Q: What does r2SCAN+rVV10 on rev-vdW-DF2 geometries give for an ordered monolayer of the thiol C4H10S (R-SH → RS* + H*, R = butyl, H* on a surface anion) on bare m-HfO2(001) surface (2.53 × 10¹⁴ molecules/cm², 2 per cell) (remark: this kind of calculation missed its lab check; such changes were mostly too negative)?
A: The change in work function on coating (the step in the vacuum level, with no band bending) is -1.00 eV.

Q: What does r2SCAN+rVV10 on rev-vdW-DF2 geometries give for an ordered monolayer of the sulfonic acid C4H10O3S (R-SO3H → RSO3* + ½ H2, R = butyl) on (111) face of bare copper (3.64 × 10¹⁴ molecules/cm², 1 per cell) (remark: this kind of calculation missed its lab check; such changes were mostly too negative)?
A: The change in work function on coating is -0.03 eV.

Q: What does rev-vdW-DF2 give for an ordered monolayer of the alcohol C18H38O (R-OH → RO* + ½ H2, R = octadecyl) on (110) face of bare molybdenum (4.77 × 10¹⁴ molecules/cm², 1 per cell) (remark: this kind of calculation missed its lab check; such changes were mostly too negative)?
A: The change in work function on coating is -2.11 eV.

Task: estimate the BEEF-vdW on rev-vdW-DF2 geometries result for an ordered monolayer of the amine C6H7N (R-NH2 → RNH2*, R = phenyl) on bare α-Al2O3(0001) (2.56 molecules per nm², 1 per cell) (remark: this kind of calculation missed its lab check; such changes were mostly too negative).
Answer: change in work function on coating (the step in the vacuum level, with no band bending) -1.23 eV

Q: What does rev-vdW-DF2 give for an ordered monolayer of the carboxylic acid C13H10O2 (R-COOH → RCOO* + H*, R = biphenyl-4-yl, H* on a surface anion) on bare anatase TiO2(101) (3.45 molecules per nm², 2 per cell) (remark: this kind of calculation missed its lab check; such changes were mostly too negative; protons moved, so the layer isn't quite the equation's product)?
A: The change in work function on coating (the step in the vacuum level, with no band bending) is -1.81 eV.

Q: What does BEEF-vdW on rev-vdW-DF2 geometries give for an ordered monolayer of the thiol C4H10S (R-SH → RS* + ½ H2, R = butyl) on (0001) face of bare cobalt (4.76 × 10¹⁴ molecules/cm², 1 per cell) (remark: this kind of calculation missed its lab check; such changes were mostly too negative)?
A: The change in work function on coating is -1.71 eV.

Q: What does BEEF-vdW on rev-vdW-DF2 geometries give for an ordered monolayer of the thiol C6H6S (R-SH → RS* + ½ H2, R = phenyl) on (0001) face of bare ruthenium (4.54 × 10¹⁴ molecules/cm², 2 per cell) (remark: this kind of calculation missed its lab check; such changes were mostly too negative)?
A: The change in work function on coating is -2.01 eV.

Task: estimate the BEEF-vdW on rev-vdW-DF2 geometries result for an ordered monolayer of the amine C10H6F17N (R-NH2 → RNH2*, R = 1H,1H,2H,2H-perfluorodecyl) on clean Cu2O(111) (3.23 × 10¹⁴ molecules/cm², 1 per cell) (remark: this kind of calculation missed its lab check; such changes were mostly too negative; a non-stoichiometric surface may be more stable; includes a rearrangement of the surface).
Answer: change in work function on coating (the step in the vacuum level, with no band bending) -1.72 eV

Task: estimate the BEEF-vdW on rev-vdW-DF2 geometries result for an ordered monolayer of the thiol C8H18S (R-SH → RS* + ½ H2, R = octyl) on (110) face of bare tantalum (4.35 × 10¹⁴ molecules/cm², 1 per cell) (remark: this kind of calculation missed its lab check; such changes were mostly too negative).
Answer: change in work function on coating -2.35 eV

Q: What does optB88-vdW on rev-vdW-DF2 geometries give for an ordered monolayer of the carboxylic acid C19H38O2 (R-COOH → RCOO* + ½ H2, R = octadecyl) on (111) face of bare gold (4.58 × 10¹⁴ molecules/cm², 1 per cell) (remark: this kind of calculation missed its lab check; such changes were mostly too negative; noisy by about 0.05 eV; without the herringbone reconstruction)?
A: The change in work function on coating is -0.83 eV.

Q: What does rev-vdW-DF2 give for an ordered monolayer of the thiol C7H8S (R-SH → RS* + ½ H2, R = benzyl) on (110) face of bare tungsten (3.54 × 10¹⁴ molecules/cm², 1 per cell) (remark: this kind of calculation missed its lab check; such changes were mostly too negative)?
A: The change in work function on coating is -1.66 eV.